Within r2SCAN with HSE06 band edges, a Mg-for-Bi substitution (Mg_Bi) in monazite-type BiPO4 (in the growth that favours it most) (remark: further charges may be stable) is found to have a charge-state 0 formation energy (E_F at the VB maximum) of 2.49 eV and a charge-state -1 formation energy (E_F at the VB maximum) of 3.51 eV.